Calculations on Mg$_2$TeO$_5$ [C2/c, #15] with HSE06 yield an E$_f$ of -2.0 eV/atom.
With r²SCAN+rVV10, we obtain for BaB$_2$S$_4$ [Cc, #9] an E$_f$ of -1.2 eV/atom.
With vdW-DF-cx, we obtain for InSiTe$_3$ [P$\bar{3}$1m, #162] an E$_f$ of -0.2 eV/atom.
With r²SCAN+rVV10, we obtain for In2Te2Se [Cc] an E$_f$ of -0.5 eV/atom.